crystal & case & method & remark & result \\
\hline
clean (111) surface of copper & reaction [C5HF6O2]* + Ru(tmm)(CO)3 → [C5HF6O2]Ru(tmm)(CO)2* + CO (Ru(tmm)(CO)3 = tricarbonyl(trimethylenemethane)ruthenium) at a full inhibitor layer of hexafluoroacetylacetone (enol) (bound by Hhfac → C5HO2F6* + ½ H2; 2.7 per nm²), 1.48 nm² supercell, gas pressure 10 Pa & transition-state theory on r2SCAN+rVV10 & not checked against measurements; an unconfirmed saddle; with estimated vibrations & log10 of the prefactor of the reaction from the adsorbed state in s⁻¹ (250 °C) 12.6; log10 of the rate constant of the reaction from the adsorbed state in s⁻¹ (250 °C) -10.7; log10 of the reaction probability per collision (250 °C) -24.9 \\
Ru(0001) surface with a full monolayer of hydrogen adsorbed at fcc sites & reaction RuCp2 → Ru(C5H5)* + C5H5* (RuCp2 = bis(cyclopentadienyl)ruthenium), 1.01 nm² supercell, gas pressure 10 Pa & transition-state theory on r2SCAN+rVV10 & this method missed its lab check on sticking probabilities; another reaction may be faster; the saddle covers only part of the step; the saddle may be that of another motion; with estimated vibrations & log10 of the prefactor of the reaction from the adsorbed state in s⁻¹ (250 °C) 12.4; log10 of the rate constant of the reaction from the adsorbed state in s⁻¹ (250 °C) -7.0 \\
bare TiN(100) slab & reaction [C6H5O]* + Ru(tmm)(CO)3 → [C6H5O]Ru(tmm)(CO)2* + CO (Ru(tmm)(CO)3 = tricarbonyl(trimethylenemethane)ruthenium) at a full inhibitor layer of phenol (bound by phenol → C6H5O* + ½ H2; 5.6 per nm²), less one molecule per cell,, 1.78 nm² supercell, gas pressure 10 Pa & transition-state theory on r2SCAN+rVV10 & not checked against measurements; from a constrained structure, not a true saddle; with estimated vibrations & log10 of the prefactor of the reaction from the adsorbed state in s⁻¹ (250 °C) 11.3; log10 of the rate constant of the reaction from the adsorbed state in s⁻¹ (250 °C) -58.5 \\
a-SiO₂ with an OH site density of 4.1 sites/nm² & reaction O-H* + Ru(tmm)(CO)3 → O-Ru(CO)3(tmm·H)* (Ru(tmm)(CO)3 = tricarbonyl(trimethylenemethane)ruthenium) at a full inhibitor layer of benzoic acid (bound by PhCOOH + OH* → C7H5O2* + H2O; 3.4 per nm²), 1.45 nm² supercell, gas pressure 10 Pa & transition-state theory on r2SCAN+rVV10 & not checked against measurements; from a constrained structure, not a true saddle; one patch of a glass that a learned potential made; other bonds change too; the slab has a lower form; with estimated vibrations & log10 of the prefactor of the reaction from the adsorbed state in s⁻¹ (250 °C) 11.9; log10 of the rate constant of the reaction from the adsorbed state in s⁻¹ (250 °C) -16.9 \\
clean (110) surface of tungsten & reaction MoF6 → MoF6* (between the inhibitors) at a full inhibitor layer of ethanol (bound by EtOH → C2H5O* + ½ H2; 6.7 per nm²), 1.48 nm² supercell, gas pressure 10 Pa & transition-state theory on r2SCAN+rVV10 & not checked against measurements; from a constrained structure, not a true saddle; the adsorbed precursor is ionized, so this holds only at about one per cell; the top may be a constrained point on the way into the layer; with estimated vibrations & log10 of the prefactor of the reaction from the adsorbed state in s⁻¹ (400 °C) 12.3; log10 of the rate constant of the reaction from the adsorbed state in s⁻¹ (400 °C) 7.2 \\
(2×1)-O/Mo(110) with 1/2 ML of O at 3-fold sites & reaction Hf(NMe2)4 → HfC6H18N3* + C2H6N* (Hf(NMe2)4 = tetrakis(dimethylamido)hafnium) at a full inhibitor layer of aniline (bound by aniline → C6H6N* + ½ H2; 3.9 per nm²), 1.82 nm² supercell, gas pressure 10 Pa & transition-state theory on r2SCAN+rVV10 & not checked against measurements; from a constrained structure, not a true saddle; the inhibitors move aside, over an unknown barrier; with estimated vibrations & log10 of the prefactor of the reaction from the adsorbed state in s⁻¹ (250 °C) 7.8; log10 of the rate constant of the reaction from the adsorbed state in s⁻¹ (250 °C) -33.0 \\
amorphous HfO2 with 6.7 OH per nm² & reaction O-H* + Hf(NO3)4 → O-Hf(NO3)3* + HNO3 at a full inhibitor layer of aniline (bound by aniline + OH* → C6H6N* + H2O; 4.2 per nm²), 1.19 nm² cell, gas at 10 Pa & transition-state theory on r2SCAN+rVV10 & not checked against measurements; a surface atom is drawn up, over an unknown barrier; from a constrained structure, not a true saddle; one patch of a glass that a learned potential made; the top may be a constrained point on the way into the layer; with estimated vibrations & log10 of the prefactor of the reaction from the adsorbed state in s⁻¹ (250 °C) 10.1; log10 of the rate constant of the reaction from the adsorbed state in s⁻¹ (250 °C) -8.4 \\
amorphous Si3N4 with 4.3 NH2 and 4.3 NH per nm² & reaction N-H* + HfCl4 → N-HfCl3* + HCl at a full inhibitor layer of octylphosphonic acid (bound by OctPO3H2 + NH2* → PC8H18O3* + NH3; 4.3 per nm²), less one molecule per cell,, 1.16 nm² cell, gas at 10 Pa & transition-state theory on r2SCAN+rVV10 & not checked against measurements; its edge-sharing tetrahedra may be unusually reactive; one patch of a glass that a learned potential made; the reference layer relaxed to a lower form; the slab has a lower form; with estimated vibrations & log10 of the prefactor of the reaction from the adsorbed state in s⁻¹ (250 °C) 10.8; log10 of the rate constant of the reaction from the adsorbed state in s⁻¹ (250 °C) -1.4 \\
Cu₂O(100) with 5.6 bridging OH/nm² (model of native copper oxide) & reaction O-H* + Ru(EtCp)2 → O-Ru(EtCp)* + EtCpH (Ru(EtCp)2 = bis(ethylcyclopentadienyl)ruthenium), 1.43 nm² supercell, gas pressure 10 Pa & transition-state theory on r2SCAN+rVV10 & this method missed its lab check on sticking probabilities & log10 of the prefactor of the reaction from the adsorbed state in s⁻¹ (250 °C) 12.8; log10 of the rate constant of the reaction from the adsorbed state in s⁻¹ (250 °C) -6.5 \\
clean (0001) surface of cobalt & reaction CoCp2 → Co(C5H5)* + C5H5* (CoCp2 = bis(cyclopentadienyl)cobalt) at a full inhibitor layer of acetic acid (bound by AcOH → C2H3O2* + ½ H2; 6.8 per nm²), 1.47 nm² supercell, gas pressure 10 Pa & transition-state theory on r2SCAN+rVV10 & not checked against measurements; a structure isn't fully relaxed; a surface atom is drawn up, over an unknown barrier; from a constrained structure, not a true saddle; with estimated vibrations & log10 of the prefactor of the reaction from the adsorbed state in s⁻¹ (250 °C) 11.2; log10 of the rate constant of the reaction from the adsorbed state in s⁻¹ (250 °C) -26.8 \\
wurtzite CoO(0001) with 5.7 bridging OH per nm² (a model of cobalt's native oxide) & reaction O-H* + Ru(tmm)(CO)3 → O-Ru(CO)3(tmm·H)* (Ru(tmm)(CO)3 = tricarbonyl(trimethylenemethane)ruthenium) at a full inhibitor layer of aniline (bound by aniline + OH* → C6H6N* + H2O; 3.6 per nm²), less one molecule per cell,, 1.40 nm² cell, gas at 10 Pa & transition-state theory on r2SCAN+rVV10 & not checked against measurements; a higher saddle may lie on the way; an unconfirmed saddle; with estimated vibrations & log10 of the prefactor of the reaction from the adsorbed state in s⁻¹ (250 °C) 12.9; log10 of the rate constant of the reaction from the adsorbed state in s⁻¹ (250 °C) 3.0 \\